DFT results

compound; case; functional; remark; average length of the stretching bonds [Å]
(101) face of α-cristobalite SiO2 bearing 2.4 –OSi(CH3)3 and 2.4 –OH groups per square nanometer; band of the Hf-Cl stretch of Cl bonded to Hf (2 modes per cell) at the reacting site after the step O-H* + HfCl4 → O-HfCl3* + HCl, in-plane cell area of 1.6 nm²; rev-vdW-DF2; "one of several forms of this termination; the product may have lower forms"; 2.328